Calculations on cristobalite-type BPO4 ((001) biaxial strain, ε∥ = +2.25%, ε⊥ = 0) with PBEsol yield an energy relative to the unstrained structure of 3.163 meV atom⁻¹ and a direction-averaged in-plane stress σip (positive for tension) of 2.259 GPa.

Calculations on cubic MgCd2TeO6 (Fm-3m) with CHGNet 0.3.0 (machine-learned potential) yield a cell volume per atom of 12.2 Å3/atom.

With PBEsol, we obtain for zinc-blende SnC (remark: doubtful) an orientationally averaged electronic relative permittivity εr,∞ of 10.20 and a static refractive index n(0) averaged over directions of 3.193.

With SevenNet-l3i5 (machine-learned potential), we obtain for PtPd2NiSi4 (Pm) (+0.75% biaxial strain in the (001) plane) an energy relative to the unstrained structure of 0.759 meV atom⁻¹ and a direction-averaged in-plane stress σip (positive for tension) of 1.123 GPa.

Calculations on a sheet of ZrPtS4 (+2% uniaxial strain in its plane, at right angles to a shortest lattice vector, other dimensions held) with GFN1-xTB (tight binding) (remark: without LO-TO splitting) yield a highest-frequency Γ mode without LO–TO splitting of 303 cm-1.

With HSE06@PBE, we obtain for HfSi3O8 (C2) (+1.6% uniaxial strain along [001]) a computed direct gap Eg,dir of 6.766 eV.

With PET-OMAD-S (machine-learned potential), we obtain for TaMoN2 (P-3m1) an elastic stiffness c44 of 261.0 GPa.

Calculations on tetragonal KLaZr2O6 (I-42m) ((001) biaxial strain, ε = -2.4%) with r2SCAN yield a cell parameter a of 5.608 Å, a lattice parameter c of 8.564 Å, a theoretical density of 5.627 g/cm³, an average nearest-neighbour interatomic distance of 2.184 Å, a minimum distance from Zr to its nearest neighbors of 2.061 Å and a distance from zirconium to the furthest atom in its first coordination sphere of 2.141 Å.

Calculations on orthorhombic Mn3NiSn2O8 (Imma) with PBE+U yield a cell volume per atom of 12.7 Å3/atom.

Calculations on CO2 (P6222) with HSE06+D3(BJ)-ATM yield a computed direct gap Eg,dir of 8.703 eV.

With HSE06@PBE, we obtain for rhombohedral NaLiNb2O6 (R3) ((0001) biaxial strain, ε∥ = -3.6%, ε⊥ = 0) a computed energy gap of 5.22 eV.

With MACE-MPA-0 (machine-learned potential), we obtain for tetragonal Fe2Co2N (P4/mmm) a bulk modulus B of 211 GPa.

Calculations on Sc2GeSiO7 (Cm) (at 8 GPa) with PBE0 yield a computed direct gap Eg,dir of 7.615 eV.

With AM05, we obtain for PdFe2 (Fmmm) an average DOS within approximately ±0.2 eV of the Fermi level of 0.816 states/eV per atom, a Fermi-surface average of vF of 3.437 10⁵ m/s, a near-EF spin polarization of -60.45 % and a highest spin magnetic moment among all atomic sites of 2.755 Bohr magnetons.

With HSE06@PBE, we obtain for rock-salt PbTe (Fm-3m) (+2% uniaxial strain along [001]) a computed direct gap Eg,dir of 1.162 eV. Experimentally, unstrained PbTe (rocksalt, Fm-3m) has a smallest direct gap of 0.32 eV (300 K).

With PBE, we obtain for monoclinic YScSi2O7 (C2/c) (C2 configuration, 33% heteroatomic pairs) a CBM effective mass of 3.01 m_e.